Computed values

With r2SCAN, we obtain for CuAl5 [P4/mmm, #123] an interband ε2 (0.5 eV) of 214, an interband ε2 (0.75 eV) of 85, an interband ε2 (1 eV) of 38, an interband ε2 (1.25 eV) of 30, an interband ε2 (1.5 eV) of 24 and an interband ε2 (2 eV) of 37.
Calculations on Y2Rh3PdGa4 [P-4m2, #115] with r2SCAN yield an interband ε2 (0.5 eV) of 98, an interband ε2 (0.75 eV) of 55, an interband ε2 (1 eV) of 38, an interband ε2 (1.25 eV) of 26, an interband ε2 (1.5 eV) of 19 and an interband ε2 (2 eV) of 13.
Calculations on Ru5InSi4 [P4/mmm, #123] with r2SCAN yield an interband ε2 (3 eV) of 13 and an interband ε2 (5 eV) of 7.4.
Calculations on Mo3P [I-42m, #121] with r2SCAN yield an interband ε2 (0.5 eV) of 122, an interband ε2 (0.75 eV) of 71, an interband ε2 (1 eV) of 60, an interband ε2 (1.25 eV) of 56, an interband ε2 (1.5 eV) of 48 and an interband ε2 (2 eV) of 33.
With r²SCAN+rVV10, we obtain for BaIrSb [P2_13, #198] an interband ε2 (0.5 eV) of 17, an interband ε2 (0.75 eV) of 21, an interband ε2 (1 eV) of 21, an interband ε2 (1.25 eV) of 21, an interband ε2 (1.5 eV) of 17 and an interband ε2 (2 eV) of 16.
Calculations on Ag5In2Ga2 [C2/m, #12] with r2SCAN yield an interband ε2 (3 eV) of 9.9 and an interband ε2 (5 eV) of 3.0.
Calculations on Ti6Co2N [P21/c] with r2SCAN yield an interband ε2 (3 eV) of 19 and an interband ε2 (5 eV) of 8.3.
Calculations on Zr6PtGa [Pm-3] with r2SCAN yield an interband ε2 (3 eV) of 11 and an interband ε2 (5 eV) of 8.1.
Calculations on Zr6Bi2Sb [P-62m, #189] with r2SCAN yield an interband ε2 (0.5 eV) of 41, an interband ε2 (0.75 eV) of 38, an interband ε2 (1 eV) of 33, an interband ε2 (1.25 eV) of 36, an interband ε2 (1.5 eV) of 31 and an interband ε2 (2 eV) of 20.
Calculations on LaMg5Ni2 [Immm, #71] with r2SCAN yield an interband ε2 (0.5 eV) of 102, an interband ε2 (0.75 eV) of 59, an interband ε2 (1 eV) of 31, an interband ε2 (1.25 eV) of 23, an interband ε2 (1.5 eV) of 19 and an interband ε2 (2 eV) of 17.
Calculations on Pd2Pt5In [Pbam] with r2SCAN yield an interband ε2 (3 eV) of 11 and an interband ε2 (5 eV) of 4.9.
With r2SCAN, we obtain for Ca3Cu2Si4 [C2/m, #12] an interband ε2 (3 eV) of 10 and an interband ε2 (5 eV) of 6.9.
With r2SCAN, we obtain for ScPt7P2 [I4/mmm, #139] an interband ε2 (0.5 eV) of 30, an interband ε2 (0.75 eV) of 22, an interband ε2 (1 eV) of 23, an interband ε2 (1.25 eV) of 28, an interband ε2 (1.5 eV) of 29 and an interband ε2 (2 eV) of 27.
Calculations on Mo2AlC MAX phase with r2SCAN yield an interband ε2 (3 eV) of 19 and an interband ε2 (5 eV) of 9.5.
Calculations on Sr3IrGa [Pmmn, #59] with r2SCAN yield an interband ε2 (0.5 eV) of 41, an interband ε2 (0.75 eV) of 24, an interband ε2 (1 eV) of 23, an interband ε2 (1.25 eV) of 19, an interband ε2 (1.5 eV) of 15 and an interband ε2 (2 eV) of 8.5.
Calculations on Ba2Zn3Si [Fmmm, #69] with r2SCAN yield an interband ε2 (3 eV) of 7.6 and an interband ε2 (5 eV) of 5.8.